compound & symmetry & system & functional & WF [eV] \\
\hline
Li3Mg2Si5 & P4/mmm & (110) surface & r2SCAN & 3.48 \\